First-principles data

[r2SCAN] BaCu4N2 (space group P-1, #2): average volume per atom = 14.7 Å^3/atom